DFT results

formula; space group; system; theory; result
Pb₄SiGe₅; Cm; on the lattice of Sn4SiGe5; LDA; density of states within about 0.2 eV of the Fermi energy 0.071 states/eV per atom
MgCdPd₃Si; R3m; -; LDA; density of states within about 0.2 eV of the Fermi energy 0.215 states/eV per atom
MgSc₂Cd; Fm3̄m; -; LDA; "density of states within about 0.2 eV of the Fermi energy 1.139 states/eV per atom; Fermi-surface average of vF 2.205 10⁵ m/s"
MoNi2Al3; P4/mmm; -; WC; density of states within about 0.2 eV of the Fermi energy 0.470 states/eV per atom
Cu5ZnAl2; Cmmm; on the lattice of Ni5ZnAl2; PBEsol; density of states within about 0.2 eV of the Fermi energy 0.233 states/eV per atom
NbMo₇; P4/mmm; -; PBEsol; "density of states within about 0.2 eV of the Fermi energy 0.521 states/eV per atom; arithmetic mean of the Voigt and Reuss shear moduli 114.0 GPa; VRH Young's modulus 299.4 GPa; elastic stiffness coefficient c11 413.5 GPa; elastic stiffness coefficient c12 228.3 GPa; elastic stiffness coefficient c13 162.7 GPa"
SrAu₂Al; R3̄m; on the lattice of SrPt2Al; HSE12s; "density of states within about 0.2 eV of the Fermi energy 0.421 states/eV per atom; Fermi-surface average of vF 8.259 10⁵ m/s"
TiIr; P4/mmm; -; AM05; "density of states within about 0.2 eV of the Fermi energy 0.986 states/eV per atom; Fermi-surface average of vF 4.285 10⁵ m/s; relative energy E_rel (reference: Cmmm structure) 18.37 meV/atom"